{"formula": "Zr2CuAsP", "sg": "P3m1", "case": "2 + 2 superlattice", "xc": "HSE06", "calculated band gap [eV]": 0.00}
{"formula": "SrLiCuO2", "sg": "No. 74", "case": "1:1 superlattice", "xc": "HSE06", "density [g/cm³]": 4.418, "mean distance to the nearest neighbour [Å]": 1.955, "lattice constant a [Å]": 5.210, "lattice constant b [Å]": 5.541, "lattice constant c [Å]": 9.898, "mean distance from Cu to its 2 nearest neighbours [Å]": 1.839}